Calculated properties

* OH-terminated α-cristobalite SiO₂(101) with 4.9 single Si-OH groups per nm², band of the bend of OH bonded to Si (the higher in wavenumber of 2 such; one mode per cell) at the reacting site before the step Hf-O-H* + AlMe3 → Hf-O-AlMe2* + CH4 (earlier: HfCl4 binds at O-H and loses Cl as HCl, then H2O replaces the grafted group's Cl with OH, releasing HCl (three times)), cell area 1.6 nm²: GGA-PBEsol (remark: not checked against measurements) infrared intensity (per cell, field normal to the surface) 26 km/mol